Simulation summary

Compound & Space group & Method & Calculated energy band gap [eV] \\
\hline
CsRbK2PdPtTe4 & P1 & DFT-LDA & 0.66 \\
VCsN$_2$ & I4$_1$/amd & OFR2 & 0.62 \\
Hf4AuGeC2 & Amm2 & r²SCAN+D3(BJ)-ATM & 0.00 \\
NiAgCu2Al6 & Cm & HSE06 hybrid DFT & 0.00 \\